LAK ΔSCF on r2SCAN geometries run on a-InGaZnO₄ cooled at a rate of 3 × 10¹² K/s, O atom (neighbours Zn at 2.03 Å (which has 4 O), In at 2.14 Å (5 O), In at 2.16 Å (5 O), In at 2.20 Å (6 O)), pristine, quenched model 2 (remark: not checked against measurements; a learned potential made the glass) finished: O 1s binding energy relative to the average for oxygen in the defect-free film = 0.51 eV